PBEsol predicts that titanite-type CaGe2O5 (C2/c) (at 8 GPa) has a hole mass (harmonic mean over directions) of 2.587 m_e and a median energy of the optical transitions of 9.946 eV. SCAN predicts that Br4 In1 Na2 Tl1 (Imma) has a hole mass (harmonic mean over directions) of 1.934 m_e. PBEsol predicts that ordered In0.125Ga0.125Al0.75P (Cm) has a hole mass (harmonic mean over directions) of 0.366 m_e. r²SCAN gives BaZrTiO5 (C2/c) (remark: doubtful) a hole mass (harmonic mean over directions) of 0.967 m_e. PBEsol predicts that ordered Na0.8Li0.2I (R-3m) (remark: doubtful) has a hole mass (harmonic mean over directions) of 0.816 m_e. GLLB-SC gives ordered Al1.5Ga0.5Se3 (Cm) (+1.5% biaxial strain in the (001) plane) a hole mass (harmonic mean over directions) of 0.617 m_e. LDA predicts that Cl4 H2 Pb2 (P21/c) has a hole mass (harmonic mean over directions) of 1.188 m_e. r²SCAN gives H6 K1 Mn1 Na1 (P4/nmm) (remark: doubtful) a hole mass (harmonic mean over directions) of 1.994 m_e. r²SCAN predicts that Cs3 O4 Tc1 (I-42m) (remark: doubtful) has a hole mass (harmonic mean over directions) of 4.329 m_e. r²SCAN gives ordered Ba0.5Sr0.5TiO3 (P4/mmm) (remark: doubtful) a hole mass (harmonic mean over directions) of 1.175 m_e. r²SCAN predicts that Br4 Na2 Zn1 (Cmmm) (+2% biaxial strain in the (001) plane, other dimensions held) (remark: doubtful) has a hole mass (harmonic mean over directions) of 1.220 m_e. MVS gives Mg1 O6 Sb1 V1 (Cm) (remark: doubtful) a hole mass (harmonic mean over directions) of 6.341 m_e. rev-vdW-DF2 gives H3PSe4 (Cm) a hole mass (harmonic mean over directions) of 1.113 m_e. LAK predicts that bismuth orthoniobate (Cmc21) (+2% uniaxial strain along [010]) has a hole mass (harmonic mean over directions) of 1.530 m_e. PBEsol predicts that Na2UF8 (I4/mmm) (+3.6% biaxial strain in the (001) plane, other dimensions held) has a hole mass (harmonic mean over directions) of 5.131 m_e, an energy relative to the unstrained cell of 4.420 meV/atom and a mean in-plane stress, positive in tension of 1.210 GPa. r²SCAN predicts that In1 P1 S2 Se2 (P1) (remark: doubtful) has a hole mass (harmonic mean over directions) of 0.805 m_e. revTPSS gives K2 La1 O4 Y1 (P2/m) a hole mass (harmonic mean over directions) of 1.193 m_e and a median energy of the optical transitions of 8.705 eV. PBEsol gives B3 Ba1 Li1 N6 Pb3 (R-3m) a hole mass (harmonic mean over directions) of 0.412 m_e. r²SCAN gives O6 Pb1 Sn2 Sr1 (P42/mcm) a hole mass (harmonic mean over directions) of 1.096 m_e and an energy relative to the I-42m order of 1.387 meV/atom. r2SCAN+D3(BJ) predicts that ordered Ga0.625Al0.375Se0.625S0.375 (P3m1) has a hole mass (harmonic mean over directions) of 0.586 m_e. vdW-DF3-opt1 gives strontium trisulfide (Aea2) (-1.2% biaxial strain in the (001) plane) a hole mass (harmonic mean over directions) of 0.763 m_e. r2SCAN+rVV10 gives C6H8B2Se4 (P-1) a hole mass (harmonic mean over directions) of 3.699 m_e. r²SCAN predicts that Cs3AsO2S2 (Imm2) (remark: doubtful) has a hole mass (harmonic mean over directions) of 1.805 m_e. r²SCAN predicts that Ag1 B1 Se2 (I-42d) (remark: doubtful) has a hole mass (harmonic mean over directions) of 0.382 m_e. vdW-DF2 predicts that PbC2O4 (C2/c) (+1.6% biaxial strain in the (010) plane) (remark: doubtful) has a hole mass (harmonic mean over directions) of 1.666 m_e. r²SCAN gives Cs2CaZn2S4 (C2/m) (-1% uniaxial strain along [010]) (remark: doubtful) a hole mass (harmonic mean over directions) of 0.870 m_e. PBEsol predicts that Al1 Co1 Li1 Nb1 (F-43m) has a hole mass (harmonic mean over directions) of 0.358 m_e, a shear modulus (Hill average) of 99.72 GPa, a Young's modulus (Hill average) of 246.4 GPa, an elastic constant C11 of 262.1 GPa and an elastic constant C12 of 101.7 GPa. HSE06 predicts that cubic strontium tin oxide (Pm-3m) (+3% biaxial strain in the (111) plane, other dimensions held) (remark: doubtful) has a hole mass (harmonic mean over directions) of 1.034 m_e. r²SCAN gives ordered Mg0.4Cd0.4Zn0.2Se (R3m) (remark: doubtful) a hole mass (harmonic mean over directions) of 0.609 m_e. r²SCAN gives Ag1 Al1 Ge1 S4 (I-4) (+2% uniaxial strain along [001]) a hole mass (harmonic mean over directions) of 1.315 m_e, a median energy of the optical transitions of 6.443 eV, an energy relative to the unstrained cell of 0.685 meV/atom and a uniaxial stress, positive in tension of 0.501 GPa. PBEsol gives Al4 As1 Ga2 P5 (Cm) a hole mass (harmonic mean over directions) of 0.307 m_e. PBEsol+D3(BJ) predicts that NaClF (I4/mmm) (-1.6% biaxial strain in the (110) plane) has a hole mass (harmonic mean over directions) of 1.742 m_e.